{"formula": "SnWO5", "sg": "Pm", "case": "+2.4% uniaxial strain along [100]", "xc": "SevenNet-0 (machine-learned potential)", "volume per atom [Å³ per atom]": 14.6}
{"formula": "Ba2CdGe2O7", "sg": "P-421m", "case": "on the lattice of Ba2ZnGe2O7", "xc": "PBEsol", "average electron effective mass [mₑ]": 0.38}